We ran MACE-MPA-0 (machine-learned potential) on neutral palladium on the platinum site (PdPt) in orthorhombic RhPtPdSn (Pmmm) (32-atom cell, from the pure elements) and found that its formation enthalpy is -0.01 eV. We ran r²SCAN on a neutral missing silicon atom (VSi) (site 1 of 6) in rhombohedral SnGe9Si6 (R3m) (48-atom cell, from the pure elements) (remark: doubtful) and found that its formation enthalpy is 2.86 eV. We ran PET-OMat-S (machine-learned potential) on a neutral Pt vacancy (site 1 of 4) in FePt9Cu2 (P4/mmm) (48-atom cell, from the pure elements) (remark: not the ground state) and found that its formation enthalpy is 1.22 eV. We ran r²SCAN on a neutral boron interstitial (B_i) in trigonal Sr2NiCu3Si2 (P3m1) (32-atom cell, from the pure elements) and found that its formation enthalpy is 1.39 eV. We ran r²SCAN on a neutral missing zirconium atom (VZr) in cubic ZrFeZn4 (F-43m) (24-atom cell, from the pure elements) and found that its formation enthalpy is 0.43 eV. When a neutral missing silver atom (VAg) (site 1 of 2) in monoclinic AgS2 (P2/c) (24-atom cell, Ag-rich) is calculated with r2SCAN+D4, the formation enthalpy is 1.60 eV. We ran AM05 on a neutral missing selenium atom (VSe) (4-fold site) in triclinic Cr3Se4 (P-1) (28-atom cell, Cr-rich) (remark: doubtful: it includes the strain energy of another functional's geometry) and found that its formation enthalpy is 1.85 eV. When a neutral carbon interstitial (C_i) in tetragonal RhPdIn2 (P4/mmm) (32-atom cell, from the pure elements) is calculated with HSE (remark: doubtful: it includes the strain energy of another functional's geometry), the formation enthalpy is 3.59 eV.